{"compound": "amorphous In-Ga-Zn-O (In:Ga:Zn = 2:1:1)", "system": "O atom (of a hydroxyl; neighbours In at 2.27 Å (which has 6 O), In at 2.27 Å (5 O), In at 2.40 Å (5 O); H at 0.987 Å; 0.99 Å from the defect) at an O vacancy holding two H (charge +2; as one H on metal and a hydroxyl; the missing O was bonded to 3 In; nearest metals In at 1.9 Å, In at 2.1 Å, In at 2.3 Å, In at 3.1 Å and Ga at 3.3 Å)", "method": "LAK on r2SCAN geometries", "remark": "such values missed their lab check; a learned potential made the glass; the sign means little, as η is near 1", "nuclear quadrupole coupling constant C_Q of ¹⁷O [MHz]": -5.23, "asymmetry parameter η of the electric field gradient tensor": 0.78}
{"compound": "HfZrO4", "space_group": "P21", "system": "tungsten-for-zirconium substitution (W_Zr), chemically ordered alloy", "method": "DD-RSH-CAM", "remark": "spin-orbit coupling matters here, and is left out; less sure for a partly filled d or f shell", "(+2/+1) level relative to the valence band maximum [eV]": 3.58, "(+2/+1) level's depth below the conduction band minimum [eV]": 3.16, "(+1/0) level relative to the valence band maximum [eV]": 3.91, "(+1/0) level's depth below the conduction band minimum [eV]": 2.83, "(0/-1) level relative to the valence band maximum [eV]": 5.25, "(0/-1) level's depth below the conduction band minimum [eV]": 1.49}
{"compound": "dimer-reconstructed Si(100)-(2×1) surface with each dimer atom capped by one H", "system": "etch step (*O)2(*SiH)SiF + HF(g) → (*O)2SiF2 + *SiH2 (HF breaking the Si-Si dimer bond; O inserted in two of its back bonds), 1.18 nm² slab cell", "method": "rev-vdW-DF2//r2SCAN+rVV10", "remark": "r2SCAN+rVV10 missed its lab check on barriers", "intrinsic barrier from the adsorbed state [eV]": 1.51, "ETS relative to the separated reactants [eV]": 1.26, "reverse barrier [eV]": 3.08}
{"compound": "amorphous TiO2 with 4.1 OH/nm²", "system": "reaction [C6H6N]* + Ti(NMe2)4 → NMe2* + [C6H6N]Ti(NMe2)3 (Ti(NMe2)4 = tetrakis(dimethylamido)titanium) at a full inhibitor layer of aniline (bound by aniline + OH* → C6H6N* + H2O; 2.7 per nm²), less one molecule per cell,, 1.46 nm² periodic slab, gas held at 10 Pa", "method": "transition-state theory on HSE06-D3(BJ)//r2SCAN+rVV10", "remark": "not checked against measurements; one patch of a glass that a learned potential made; with estimated vibrations", "Arrhenius activation energy for desorption of the gaseous product at 250 °C [eV]": 1.25, "lg(k_des/s⁻¹) for gaseous product desorption, T = 250 °C": 8.2}
{"compound": "bare Mo(110)", "system": "ordered monolayer of the carboxylic acid C13H23F3O2 (R-COOH → RCOO* + ½ H2, R = 12,12,12-trifluorododecyl), 3.58 molecules per nm², 1 per cell", "method": "rev-vdW-DF2", "remark": "this kind of calculation missed its lab check; such tilts were far too large; a carboxylate has bent over, and binds through its carbon too", "polar angle of the tail axis measured from the substrate normal [deg]": 51}
{"compound": "the gas-phase reaction VI3 → VI2 + I", "method": "a collision-limit estimate on ωB97M(2)//PBE0-D3(BJ)", "remark": "not checked against measurements", "upper bound on log10(k∞/s⁻¹) at 200 °C": -7.4, "upper bound on log10(k∞/s⁻¹) at 300 °C": -3.3, "upper bound on log10(k∞/s⁻¹) at 400 °C": -0.5}
{"compound": "cleavage of the acetylacetonate ligand from adsorbed AlH(acac) on Al/Ir-terminated IrAl(110) (both fragments remaining adsorbed)", "system": "acac: acetylacetonate", "method": "harmonic transition-state theory on optB88-vdW//rev-vdW-DF2", "remark": "the same calculation in rev-vdW-DF2 missed its lab check on barriers; the saddle has no imaginary mode on a rigid slab; the surface itself rearranges; the barrier may be far too high, as the path may not begin at the reactant's lowest pose", "log10 of the reverse rate coefficient in s⁻¹ per surface site at 300 °C, for unit coverages of the reacting species": 9.3}
{"compound": "O-precovered Ru(0001) (0.25 ML, hcp sites, 2×2)", "system": "C atom (bonded to H and 2 C, and to Ru of the surface; one of 4 alike) of intact adsorbed benzaldehyde, at a coverage of 0.99/nm²", "method": "PBEsol ΔSCF on r2SCAN+rVV10 geometries", "remark": "its lab check passed, but had no case like this; a bond of the surface opens", "C 1s core-level binding energy relative to EF (calibrated against one experimental peak) [eV]": 284.05}
{"compound": "bare non-crystalline InGaZnO4", "system": "O atom (in C6H15O3Si; bonded to C and Si; one of 2 alike) of reacted Si(OEt)4 (split into C6H15O3Si (on O and Zn) and C2H5O (on Zn)), at a coverage of 0.86/nm²", "method": "r2SCAN ΔSCF on r2SCAN+rVV10 geometries", "remark": "not checked against measurements; one small patch, and a learned potential made the glass; other products may be lower", "O 1s binding energy minus that of O attached to C and Si in gas-phase Si(OC2H5)4 [eV]": 0.77, "initial-state part of the O 1s shift (relative to O bonded to C and Si in gaseous Si(OEt)4) [eV]": 1.72, "final-state (screening) part of the O 1s shift (relative to O bonded to C and Si in gaseous Si(OEt)4) [eV]": -0.95}
{"compound": "GaAs", "system": "tantalum-for-gallium substitution (Ta_Ga), neutral defect with 2 unpaired electrons, concentration 1 × 10²⁰ cm⁻³", "method": "r2SCAN + T-matrix and Boltzmann transport", "remark": "this method missed its lab check; leaves out scattering by the defect's spin or reorientation", "lattice thermal conductivity (LTC) at T = 200 K [W/(m·K)]": 36.2, "lattice thermal conductivity (LTC) at T = 400 K [W/(m·K)]": 20.4, "lattice thermal conductivity (LTC) at T = 600 K [W/(m·K)]": 14.2}
{"compound": "KTaO3 with the perovskite structure", "system": "(001)-oriented film under -1% biaxial strain, space group P4mm", "method": "r2SCAN+rVV10", "remark": "not checked against measurements", "deformation energy vs. the unstressed lattice [meV per formula unit]": 21.5, "avg. in-plane stress (tensile +, compressive −) [GPa]": -5.4}
{"compound": "vapor-phase Ni(OAc) splitting into one nickel atom and OAc", "method": "ωB97M-V//ωB97X-D3(BJ)", "remark": "not checked against measurements", "D_0 [eV]": 4.13}
{"compound": "amorphous In-Ga-Zn-O (In:Ga:Zn = 3:1:2)", "system": "In atom (neighbours O at 2.03, 2.10, 2.11 and 2.13 Å; nearest metal Zn at 2.99 Å; 2.29 Å from the defect) at an O vacancy (charge +1; the missing O was bonded to 3 In; nearest metals In at 2.1 Å, In at 2.3 Å, In at 3.0 Å, Zn at 3.4 Å and Zn at 3.4 Å)", "method": "HSE06 on r2SCAN geometries", "remark": "a learned potential made the glass; it may ionize in a larger cell; this form is never the stable one in HSE06", "s-like net spin within the atom's PAW radius [electrons]": 0.017, "α minus β p-electron population in the atom's PAW sphere [electrons]": 0.007, "d-orbital spin population in the atom's PAW sphere [electrons]": 0.005}
{"compound": "gaseous SnEt", "method": "ωB97M-V//PBE0-D3(BJ)", "ground-state spin multiplicity": 2}
{"compound": "Pd2Si", "space_group": "P-62m", "system": "exactly stoichiometric", "method": "r2SCAN + transition-state theory with r2SCAN vibrations", "remark": "this method missed its lab check on diffusion in compounds; the vibrations may not be converged with the k-points; the crystal distorts easily, so it may depend on the cell; may be far off, as the crystal is nearly unstable; a lower path may exist", "log₁₀(Dc / cm² s⁻¹) for net Pd transport at 100 °C (non-tracer)": -27.5, "log₁₀(Dc / cm² s⁻¹) for net Pd transport at 300 °C (non-tracer)": -19.3, "log₁₀(Dc / cm² s⁻¹) for net Pd transport at 400 °C (non-tracer)": -17.1, "Arrhenius pre-exponential term for net Pd transport diffusivity along [001], not tracer diffusivity [cm²/s]": 4e-05}
{"compound": "hydroxylated (101) face of α-cristobalite SiO2 with 4.9 OH nm⁻² present as single silanols", "system": "band of the antisymmetric deformation of CH3 bonded to C (2 modes per cell) at the reacting site after the step O-H* + Ru(EtCp)(dmpd) → O-Ru(EtCp)* + Hdmpd (dmpd = 2,4-dimethylpentadienyl), 1.6 nm² per periodic cell", "method": "r2SCAN+rVV10", "remark": "the product may have lower forms", "weight of the assigned motion in the band [%]": 75}
{"compound": "isolated Fe⁰–As⁰ atom pair", "system": "classical trajectories on the repulsive branch of the lowest potential curve found, at the stated c.m. energy", "method": "scalar-relativistic CCSD(T)", "remark": "not checked against measurements; less sure, as one determinant describes the pair poorly", "momentum-transport cross section for collisions at 100 eV [Å²]": 3.67, "momentum-transport cross section for collisions at 300 eV [Å²]": 2.30, "momentum-transport cross section for collisions at 1000 eV [Å²]": 1.21}
{"compound": "stepped Rh(211) with one Rh atom at a depth of 2.2 Å replaced by I", "method": "rev-vdW-DF2", "remark": "this method missed its lab check on pure metals; metastable, as a structure with a displaced host atom lies over 1 eV lower", "substitutional formation energy E_f (μ_I from gaseous HI minus 1/2 H2, μ_Rh from bulk solid Rh) [eV]": 1.98, "solute segregation energy (zero at the corresponding site 4.5 Å deep, negative where this site is more stable) [eV]": -0.38}
{"compound": "gaseous InF3(NCMe)", "system": "name: (acetonitrile)trifluoroindium", "method": "binary-encounter-Bethe (BEB) theory on Hartree-Fock orbitals with an ωB97M-V threshold", "remark": "not checked against measurements; its ionization threshold is unsure", "total cross section for ionization by electron impact at 200 eV [Å²]": 10.6, "total cross section for ionization by electron impact at 500 eV [Å²]": 6.94, "total cross section for ionization by electron impact at 1000 eV [Å²]": 4.41}
{"compound": "gas-phase reaction HfCl3(NEtMe) → HfCl3 + NEtMe", "method": "ωB97M-V//PBE0-D3(BJ)", "remark": "not checked against measurements", "reaction enthalpy for bond cleavage at 298 K [kJ mol⁻¹]": 399.8, "reaction Gibbs free energy at 298 K and 1 bar [kJ mol⁻¹]": 346, "reaction Gibbs free energy at 500 K and 1 bar [kJ mol⁻¹]": 308, "reaction Gibbs free energy at 700 K and 1 bar [kJ mol⁻¹]": 271}
{"compound": "Si(OEt)4 adsorbed on bare MgO(100)", "system": "intact molecule, surface coverage 0.71 nm^-2", "method": "rev-vdW-DF2//r2SCAN+rVV10", "remark": "not checked against measurements", "binding energy to the surface (negative if bound) [eV]": -1.72}
{"compound": "dissociation of Si2H3 into SiHSiH and H in the gas phase", "system": "parent molecule: disilenyl radical", "method": "PBE0-D3(BJ)//ωB97X-D3(BJ)", "remark": "not checked against measurements", "D_0 [eV]": 2.14}
{"compound": "otherwise clean Si0.75Ge0.25(001)-(2×1) coherently strained to Si (−1.0% strain)", "system": "reaction Cl* + H* → HCl(g) (recombinative desorption) at neighbouring atoms of two dimers in one row (Ge-Cl and Ge-H), in-plane supercell area 2.36 nm²", "method": "transition-state theory on RPBE//r2SCAN+rVV10", "remark": "r2SCAN+rVV10 missed its lab check on barriers; one random arrangement of the alloy; the products lie above the transition state; the saddle may be that of another motion", "log10[k(400 °C)/s⁻¹]": 5.9, "log10[k(600 °C)/s⁻¹]": 7.8, "log10[k(800 °C)/s⁻¹]": 9.1, "log10[k(1000 °C)/s⁻¹]": 9.9}
{"compound": "conversion of surface-bound cyclo[CCHCHCHCHCH] to cyclo[CCHCHCCHCH] by O adatoms, with OH* as co-product, on W(110)", "method": "harmonic transition-state theory on RPBE//rev-vdW-DF2", "log10 of the forward reaction rate per site in s⁻¹ at unit coverages and 200 °C": -3.8, "log10 of the forward reaction rate per site in s⁻¹ at unit coverages and 300 °C": -0.9, "log10 of the forward reaction rate per site in s⁻¹ at unit coverages and 400 °C": 1.1, "log10 of the reverse rate coefficient in s⁻¹ per surface site at 300 °C, for unit coverages of the reacting species": 9.7}
{"compound": "Cu(111) (clean surface)", "system": "reaction [C4H9S]* + Ru(EtCp)2 → EtCp* + [C4H9S]Ru(EtCp) (Ru(EtCp)2 = bis(ethylcyclopentadienyl)ruthenium) at a full inhibitor layer of butanethiol (bound by BuSH → C4H9S* + ½ H2; 6.1 per nm²), less one molecule per cell,, in-plane cell area 1.48 nm²", "method": "optB88-vdW//r2SCAN+rVV10", "remark": "not checked against measurements", "ΔE, separated reactants → separated products [eV]": 2.68}
{"compound": "SiClI3 adsorbed at the (011) face of PtSi with Si termination (axis convention b < a < c)", "method": "r2SCAN+rVV10//rev-vdW-DF2", "remark": "the same calculation in rev-vdW-DF2 missed its lab check; a pose with a barely broken bond is lower; some starts fell apart, so it may be short-lived", "ΔE_ads (negative for stable adsorption) [eV]": -0.76, "formation energy referenced to gas-phase HCl, SiH4, HI and H2 [eV]": -3.62}
{"compound": "surface reaction SiHBr3(ads) → SiBr3(ads) + H(ads) on C49-TiSi2(021) with Si termination (lattice parameters a < c < b)", "method": "r2SCAN+rVV10//rev-vdW-DF2", "remark": "not checked against measurements", "reaction energy with each species adsorbed separately [eV]": -1.07}
{"compound": "Al8Mo3", "space_group": "C2/m", "system": "V_Al-V_Mo divacancy, β = 101°", "method": "r2SCAN meta-GGA", "remark": "not checked against measurements; a lower path may exist; uses lower magnetic states in which it wasn't relaxed", "migration volume ΔVm along [001] [Å³]": 5.5, "harmonic TST attempt frequency (Vineyard) for hops along c [THz]": 28, "magnitude of the imaginary frequency at the saddle point along c [THz]": 3.2}
{"compound": "β-Si3N4", "space_group": "P63/m", "system": "Ti on Si's site next to a vacancy of N, charge -1, on the N site with 3 Si at 1.73 Å, atom: Ti with 3 N at 1.96 to 2.08 Å and 1 Si at 2.51 Å, part of the defect", "method": "r2SCAN meta-GGA", "remark": "the vacancy's electrons may be shared out unevenly", "ground-state q_Bader(Ti) [e]": 1.72}
{"compound": "the gas-phase dissociative ionization e⁻ + SiHClI → SiClI + H⁺ + 2 e⁻", "method": "PBE0-D3(BJ)//ωB97X-D3(BJ)", "remark": "not checked against measurements", "thermodynamic energy threshold E_thr at 0 K [eV]": 15.75}
{"compound": "hydroxylated monoclinic HfO2(-111), with 2.3 terminal OH and 2.3 bridging OH per nm², then modified (OH replaced by Cl: 3.1 per nm²)", "system": "recoil ejection of Cl from the surface, momentum imparted along the outward normal to Cl lying 0.28 Å below the uppermost atom and held to the surface by 2 Cl-Hf bonds, 1.31 nm² surface cell at 0 K", "method": "r2SCAN molecular dynamics", "remark": "not checked against measurements", "outward kinetic energy of escaped chlorine (estimated, 8.26 eV recoil) [eV]": 1.85}
{"compound": "HNMe2 adsorbed on 4H-SiC(0001), with one OH on each top Si atom", "system": "coverage 1.02 per nm², intact", "method": "r2SCAN+rVV10", "remark": "an idealized termination", "surface distortion energy [eV]": 0.48, "adsorbate deformation energy [eV]": 0.01, "interaction energy of the deformed adsorbate and surface [eV]": -1.14, "Ec^nl contribution to E_ads [eV]": -0.23}